compound; symmetry; case; functional; remark; result
zirconium disilicide; Cmcm; magnesium diffusion via vacancies, on Si's site, paired with a Si vacancy, axes c < a < b; r2SCAN meta-GGA; -; "Bader charge of Mg (in the lowest state) 1.50 e; magnetic moment of Mg (in the lowest state) 0 μB; relaxation volume (in the lowest state) 0.9 Å³; shortest Mg-Si distance (in the lowest state) 2.66 Å; shortest Mg-Zr distance (in the lowest state) 2.92 Å"
added Mg atom in a-Si3N4; -; q = 0, mean over supercells; r2SCAN meta-GGA; a learned potential made the glass; Bader charge of Mg (at the transition state of migration) 1.71 e
Pd2Si; P-62m; Mg on Pd's site, the lowest of the inequivalent sites; r2SCAN meta-GGA; -; "Bader charge of Mg 1.64 e; magnetic moment of Mg 0 μB; relaxation volume 3.6 Å³; shortest Mg-Pd distance 2.74 Å; shortest Mg-Si distance 2.77 Å"
tantalum heminitride; P-31m; substitutional magnesium impurity at the tantalum site (Mg_Ta); r2SCAN meta-GGA; -; "Bader charge of Mg 1.65 e; magnetic moment of Mg 0 μB; relaxation volume -0.3 Å³; shortest Mg-N distance 2.19 Å"
4H-carborundum; P63mc; magnesium-oxygen pair (Mg_Si–O_C), 4H polytype, charge 0, on the Si site with 4 C at 1.88 to 1.89 Å and the C site with 4 Si at 1.88 to 1.90 Å, atom: Mg with 3 C at 2.06 to 2.07 Å and 1 O at 2.12 Å, part of the defect; r2SCAN meta-GGA; -; Bader charge of Mg (ground state) 1.58 e
clean MgO(100); -; "surface Mg atom (bonded to 5 O, and to O of the adsorbate; level with the adsorbate-free surface's top heavy atom; one of 3 alike) beside intact adsorbed Mo(CO)6, θ = 0.71 nm⁻²"; r²SCAN on r²SCAN+rVV10 geometries; a bond of the surface opens; "Bader charge of Mg (ground state) 1.69 e; Bader charge of Mg (with the core hole, counting its charge) 2.29 e; range of the initial-state Mg 2p3/2 shifts over the like atoms (highest less lowest) 0.06 eV"
tantalum diboride; P6/mmm; Mg_i diffusion; r2SCAN meta-GGA; -; "Bader charge of Mg (in the lowest state) 1.54 e; magnetic moment of Mg (in the lowest state) 0 μB; relaxation volume (in the lowest state) 23.6 Å³; shortest Mg-B distance (in the lowest state) 2.03 Å; shortest Mg-Ta distance (in the lowest state) 2.61 Å"
zirconium(III) nitride; Fm-3m; substitutional magnesium impurity at the zirconium site (Mg_Zr); r2SCAN meta-GGA; -; "Bader charge of Mg 1.73 e; magnetic moment of Mg 0 μB; shortest Mg-N distance 2.26 Å"